| crystal | symmetry | system | theory | remark | HSE06 hybrid-functional 3D percolation barrier for fluorine vacancy hopping [eV] |
|---|---|---|---|---|---|
| NaCaYCdF₈ | Pmmm | ion: F, by: vacancy, directions: 3 | a search for hops corrected in HSE06 (with a learned potential, which alone relaxed some or all structures) | here with no correction for the supercell's size | 0.681 |
| Sr₂CuF₆ | Cmce | ion: F, by: vacancy, directions: 3 | a search for hops corrected in HSE06 (with a learned potential, which alone relaxed some or all structures) | here with no correction for the supercell's size | 0.686 |